First-principles data

Compound	Symmetry	Case	Method	Remark	Result
Na₂ZnSiO₄	C222₁, orthorhombic	-	PBE+D3	-	electron effective mass 0.41 m₀
Mn2CoNi	P2/m	+2.4% biaxial strain in the (001) plane	GGA-PBEsol	-	lattice constant a 4.286 Å; unit-cell parameter b 2.481 Å; unit-cell parameter c 4.217 Å; ρ 8.959 g/cm^3; avg. NN distance rNN 2.443 Å; shortest Co–X distance (X in the first shell) 2.443 Å
δ′-NbN	-	+2.4% strain along the [0001] axis, no transverse cell relaxation	PET-MAD-S 1.6 (machine-learned potential)	without LO-TO splitting	highest phonon wavenumber at q = 0 (without LO–TO splitting) 603 cm^-1
Ti₃NiSi₈	Pm3̄m, cubic	-	MACE-MPA-0 (machine-learned potential)	-	minimum optical phonon frequency ω_min at the Γ point (imaginary modes negative) -120.8 cm^-1
Ga₄AsSb₃	Cm, monoclinic	under 0.5 GPa	MACE-MPA-0 (machine-learned potential)	-	V/N 28.0 Å^3/atom
SnWO₅	Pmc2₁, orthorhombic	uniaxial strain ε = -2% along [001]	r2SCAN+SOC	-	electron effective mass 1.26 m₀
Sc5In2N7	Immm	-1.6% uniaxial strain along [100]	GGA-PBEsol	-	strain energy Es 3.586 meV atom⁻¹; longitudinal stress in uniaxial tension (+) or compression (−) -6.058 GPa
HfTiV₂O₈	P2, monoclinic	under biaxial strain of -0.8% in the (001) plane	GGA-PBE	-	net magnetization 0.17 μ_B/atom
cubic double perovskite Ba₂ScTaO₆	-	-	GGA-PBEsol	-	ΔEf -3.33 eV/atom
Mg4Zn3O7	R3m	-	MACE-MPA-0 (machine-learned potential)	-	V/N 9.9 Å^3/atom
KBiHf₂O₆	Amm2, orthorhombic	under 15 GPa	GGA-PBEsol	-	V/N 12.8 Å^3/atom
BiSbSe₃	-	2D sheet	rev-vdW-DF2	-	minimum optical phonon frequency ω_min at the Γ point (imaginary modes negative) 44.93 cm^-1